Calculated properties

ωB97X-D3(BJ) run on Sc(C2H5)Cl2 + Zn(C2H5)2 → Sc(C2H5)2Cl + Zn(C2H5)Cl (gas-phase ligand exchange) finished: Sc-Cl distance (reacting bond in the first reactant) = 2.30 Å, Sc-Cl Mayer bond order (reacting bond in the first reactant) = 1.01, Hirshfeld charge on the Sc in the first reactant = 0.61 e, Zn-C distance (reacting bond in the second reactant) = 1.96 Å, Zn-C Mayer bond order (reacting bond in the second reactant) = 0.97, Hirshfeld charge on the Zn in the second reactant = 0.48 e